First-principles data

r2SCAN predicts that gold incorporated on the iridium sublattice (site 1 of 2) in Ir1 Ta1 (Pmma, orthorhombic) (1 out of 12) has a DOS near EF (about ±0.4 eV) of 0.708 states/eV per atom.
HSE06 predicts that a neutral platinum-site vacancy (site 3 of 4) in Cu1 Pt8 Y3 (Cm, monoclinic) (36-atom supercell) has a DOS near EF (about ±0.4 eV) of 0.413 states/eV per atom.
HSE06 gives As substituting for Ge in Au3Cu2Ge (P4/mmm) (1 in 4) (remark: doubtful: it relaxed to a cell whose proportions differ from the given one's by over 8%) a DOS near EF (about ±0.4 eV) of 0.262 states/eV per atom.
HSE12s gives Cr8 Rh1 (I4/mmm, tetragonal) a DOS near EF (about ±0.4 eV) of 0.595 states/eV per atom.
BEEF-vdW gives ScCu4ZnAl2 (P4/mmm) a DOS near EF (about ±0.4 eV) of 0.396 states/eV per atom.
PBEsol predicts that antimony incorporated on the silicon sublattice in Ga3 Sc4 Si1 (Pmm2, orthorhombic) (1 out of 4) has a DOS near EF (about ±0.4 eV) of 0.731 states/eV per atom.
r2SCAN predicts that O substituting for N (next to 3 Mo and 3 Ti) in TiMo2RuN4 (P-3m1) (1 in 16) (remark: doubtful: the cells may differ in a second way, such as a distortion that only some of them made, so their differences needn't come from the stated change) has a DOS near EF (about ±0.4 eV) of 0.577 states/eV per atom.
r2SCAN predicts that Y substituting for La in La2ScPd4Sb3 (C222) (1 in 6) has a DOS near EF (about ±0.4 eV) of 0.473 states/eV per atom.